Calculated properties

K₈ScS₄ in F4̄3m, #216
functional: r2SCAN+rVV10
remark: the magnetic order is undecided
net magnetic moment μ: 0.07 Bohr magnetons per atom

CuNi₆O₁₂ in C2/m, #12
functional: r²SCAN
remark: the magnetic order is undecided
net magnetic moment μ: 0.05 Bohr magnetons per atom

BaY₂Be₂As₄ in R3̄m, #166
functional: r2SCAN+rVV10
net magnetic moment μ: 0.00 Bohr magnetons per atom

La₈Ga₇Si₉ in P6̄m2, #187
functional: r2SCAN+rVV10
net magnetic moment μ: 0.00 Bohr magnetons per atom

TiBeSi in P6₃/mmc, #194
functional: r²SCAN
net magnetic moment μ: 0.00 Bohr magnetons per atom

LaAgTi₂O₆ in P2/c, #13
functional: r2SCANh
net magnetic moment μ: 0.00 Bohr magnetons per atom

Cs₂MgHgCdTe₄ in I222, #23
functional: r2SCAN+rVV10
net magnetic moment μ: 0.00 Bohr magnetons per atom

In₈GeO₈ in Fm3̄m, #225
functional: GGA-PBEsol
net magnetic moment μ: 0.00 Bohr magnetons per atom

Sc₅SiTe₅ in C2/m, #12
functional: r2SCAN+rVV10
net magnetic moment μ: 0.00 Bohr magnetons per atom

BaCdGaF7 in C2/c
functional: HSE06
net magnetic moment μ: 0.00 Bohr magnetons per atom

GeS₂ in P4₂/nmc, #137
functional: r2SCAN+D4
net magnetic moment μ: 0.00 Bohr magnetons per atom

ICl₃ in P2₁2₁2₁, #19
functional: HSE06+D3
net magnetic moment μ: 0.00 Bohr magnetons per atom